DFT results

According to r2SCAN+rVV10, iron(110) deposited on TaN-terminated tantalum nitride (11−21) (ε-TaN structure) has a W<sub>sep</sub> of 3.51 J/m2, an effective work of adhesion min(W<sub>sep</sub>, 2γ_metal) of 3.51 J/m2, a wetting angle of 76 deg and an equilibrium interface separation d<sub>eq</sub> of 1.99 Å.

According to r2SCAN+rVV10 with HSE06 band edges, a hexagonal NbAu<sub>2</sub>(10-10) contact on triclinic HZO(110) [baddeleyite (110)] (remark: this method failed a lab check: a barrier's change between two metals on one substrate) has an electron barrier height of 1.27 eV and a hole barrier height of 4.10 eV.

At the r2SCAN+rVV10 level, copper(111) deposited on BaO-terminated barium zirconate (001) (cubic perovskite structure) (remark: this method failed a lab check: a work of adhesion's change between two substrates) shows a W<sub>sep</sub> of 0.84 J/m2, an effective work of adhesion min(W<sub>sep</sub>, 2γ_metal) of 0.84 J/m2 and a wetting angle of 123 deg.

According to r2SCAN+rVV10, cubic ZrRh<sub>3</sub>(111)/monoclinic yttrium disilicate (110) has a shortest interatomic distance across the interface of 2.19 Å and a dipole potential step across the interface of 0.91 eV.

At the HSE06 with spin–orbit coupling level, Si0.125Ge0.875/GaP0.6875Sb0.3125 on Ge(110) (remark: this method failed a lab check: barrier for electrons) shows a conduction band offset of GaP<sub>0.6875</sub>Sb<sub>0.3125</sub> with respect to Si<sub>0.125</sub>Ge<sub>0.875</sub> of 0.374 eV.

At the r2SCAN meta-GGA level, HfTi in contact with amorphous zirconia (remark: a learned potential made the glass) shows an electrode work function (WF) after interface cleavage of 3.585 eV and a rigid work of separation of 4.621 J/m2.

According to r2SCAN+rVV10, trigonal silicon ditelluride (0001)/tetragonal digallium pentatelluride (101) has a shortest interatomic distance across the interface of 2.71 Å and a dipole potential step across the interface of 0.10 eV.

At the r2SCAN meta-GGA level, 4H-SiC(000-1) with a lutetium overlayer shows a γ<sub>int</sub> of 0.61 J/m2.

According to r2SCAN+rVV10, cubic lanthanum nitride (100)/cubic lead selenide (100) has a W<sub>sep</sub> of 0.74 J/m2, a shortest interatomic distance across the interface of 2.48 Å and a dipole potential step across the interface of -1.42 eV.

At the r2SCAN meta-GGA level, zinc oxide (000-1) with a vanadium dihydride overlayer shows a γ<sub>int</sub> of -1.13 J/m2.

According to r2SCAN+rVV10, tetragonal hafnium oxide (001)/orthorhombic bismuth indate (110) has a W<sub>sep</sub> of 0.99 J/m2, a shortest interatomic distance across the interface of 2.06 Å and a dipole potential step across the interface of 1.77 eV.

According to r2SCAN+rVV10 with HSE06 band edges, Pnma Cr3C2(001) on C2/m Al2O3(100) (remark: this method failed a lab check: a barrier's change between two metals on one substrate) has an electron barrier height of 2.14 eV and a hole barrier height of 4.50 eV.